First-principles data

We ran ωB97X-D3(BJ) on the product complex for the gas-phase protonolysis reaction Hf(CH3O)3F + HF → Hf(CH3O)2F2 + CH3OH (spin multiplicity 1) and found that its length of the Hf–O bond that is cleaved in the reaction is 2.34 Å, its Hf–O Mayer BO (bond cleaved in the reaction) is 0.29, its length of the H–F bond that is cleaved in the reaction is 2.46 Å, its H–F Mayer BO (bond cleaved in the reaction) is 0.00, its d(Hf–F) for the bond formed by the reaction is 1.96 Å and its Mayer bond order of the Hf–F bond formed in the reaction is 0.86.
When rutile TiO2 with 1 Bi for Ti and 1 Ta for Ti in 16 formula units (lowest arrangement found, stress-free, space group P1, the ideal rutile cell's axes a ≤ b) is calculated with r2SCAN+rVV10 (remark: not checked against measurements; the rutile cell can't hold a distortion that may lower it; functionals disagree on how polar it is; undoped rutile TiO2 comes out much too soft; includes local shifts around the defects), the average polar displacement of Ti along a is 0.020 Å, the polar displacement parallel to b averaged over titanium sites is 0.020 Å and the avg. Ti polar shift ∥ c is 0.017 Å.
When P on Si's site near the interface of SiO2 on Si(001) (model 3) (1.5 Å into the amorphous SiO2 from interface 2, at a site bonded to 4 O, Fermi level at the VBM of Si, against black P and Si) is calculated with HISS (remark: one site in one model; includes a wider rearrangement of the stack; not checked against measurements), the formation energy of the 0 charge state is 4.57 eV.
We ran r2SCAN ΔSCF on r2SCAN+rVV10 geometries on a C atom (bonded to 3 H and Si; one of 3 alike) of intact adsorbed SiMe3(OH) on Ir(111) surface with a 1/4 ML (2×2) oxygen overlayer in fcc hollow sites (0.98 nm⁻² coverage) (remark: its lab check passed, but had no case like this) and found that its C 1s BE (vs. E_F, one-point calibration to experiment) is 283.68 eV.
We ran LAK on r2SCAN geometries on an O atom (bonded to 3 In and 1 Zn; 2.45 Å from the defect) at two interstitial H from a split H2 (charge 0; as one H on metal and a hydroxyl; the metals nearest to either H are Zn at 1.8 Å, In at 2.0 Å, Zn at 2.5 Å, In at 2.6 Å and In at 2.6 Å) in amorphous indium-zinc oxide (2:1 In:Zn) (remark: such values missed their lab check; a learned potential made the glass) and found that its C_Q (e²qQ/h) of ¹⁷O is 2.39 MHz.
We ran HSE06 ΔSCF on r2SCAN geometries on a Zn atom (neighbours O at 1.96, 2.08 and 2.12 Å; H at 1.62 Å; nearest metal Zn at 2.88 Å; 1.62 Å from the defect) at an O vacancy with one H 4.0 Å away (charge -1; as H on metal; the missing O was bonded to 1 In, 1 Ga and 1 Zn; the metals nearest to the vacant site are Ga at 1.4 Å, In at 1.7 Å, Zn at 2.2 Å, Zn at 3.3 Å and In at 3.5 Å) in InGaZnO4 in the amorphous phase (remark: not checked against measurements; a learned potential made the glass; metals trap two of the electrons, and in HSE06 such forms are almost never as stable as charge +1; without the cell's charged background, about 0.2 eV higher per unit of positive charge) and found that its Zn 2p XPS binding energy shift vs. the mean over Zn atoms in the defect-free film is 0.01 eV.
We ran G0W0@ωB97X-D3(BJ)//ωB97X-D3(BJ) on gaseous Ir(MeCp)(chd) (name: (1,3-cyclohexadiene)(methylcyclopentadienyl)iridium) (remark: not checked against measurements) and found that its negative of the energy of occupied level 19 relative to vacuum, counted from the highest, degenerate levels grouped is 18.1 eV, its negative of the energy of occupied level 20 relative to vacuum, counted from the highest, degenerate levels grouped is 19.4 eV, its negative of the energy of occupied level 21 relative to vacuum, counted from the highest, degenerate levels grouped is 21.5 eV, its negative of the energy of occupied level 22 relative to vacuum, counted from the highest, degenerate levels grouped is 22.6 eV, its negative of the energy of occupied level 23 relative to vacuum, counted from the highest, degenerate levels grouped is 23.7 eV and its negative of the energy of occupied level 24 relative to vacuum, counted from the highest, degenerate levels grouped is 25.8 eV.
When a single Co adatom on Mo(110) with 0.25 ML Zr substituted into the top layer is calculated with DFT-PBEsol (remark: not checked against measurements; functionals disagree on its spin; the added element's arrangement is assumed), the activation energy for adatom hopping along the easiest direction is 1.202 eV.
When an O atom (bonded to 1 In and 2 Ga; 3.54 Å from the defect) at an O vacancy holding one H (charge -1; as H on metal; the missing O was bonded to 1 In and 2 Ga; nearest metals Ga at 1.6 Å, In at 1.7 Å, Ga at 2.2 Å, Ga at 3.3 Å and In at 3.4 Å) in amorphous In-Ga oxide (In:Ga = 1:5) is calculated with DFT (r2SCAN) (remark: such values missed their lab check; a learned potential made the glass; metals trap two of the electrons, and in HSE06 such forms are almost never as stable as charge +1; includes a lasting rearrangement of the glass), the C_Q (e²qQ/h) of ¹⁷O is 5.54 MHz and the η_Q is 0.46.
We ran ωB97M-V/SMD//B3LYP-D4 on transition state 2 of the aqueous Si(NH2)3-NH2 + H3PO4 reaction (Si-N cleavage, silicon nitride cluster model) (4 further explicit waters, etchant at 1 mol/L, associative path; at this point: 3 H transfers) and found that its bond order (Wiberg) of the Si–N linkage to the departing fragment is 0.83, its q_IAO(central Si) is 1.73 e and its IAO atomic charge on the departing N atom is -1.04 e.
When the reaction Al(EtCp)Cl2* → AlCl2* + (EtCp)* on Al-terminated NiAl(100) is calculated with rev-vdW-DF2, the TS Al···C distance (bond cleavage) is 2.67 Å, the transition-state imaginary-mode wavenumber with immobile slab atoms, sign dropped is 72 cm-1, the net QTAIM charge on the adsorbate in the transition state is -2.81 e and the ZPE(TS) − ZPE(reactant state) is -0.01 eV.
When an In atom (bonded to 5 O; 3.82 Å from the defect) at interstitial H (charge -1; as H on metal; nearest metals Ga at 1.7 Å, In at 2.3 Å, Ga at 2.9 Å, Ga at 3.2 Å and In at 3.3 Å) in amorphous indium-gallium oxide (3:1 In:Ga) is calculated with HSE06 on r2SCAN geometries (remark: such values missed their lab check, which had only other elements; a learned potential made the glass; usually not the lowest form at this charge; the sign means little, as η is near 1), the ¹¹⁵In quadrupolar coupling constant C_Q is 294 MHz.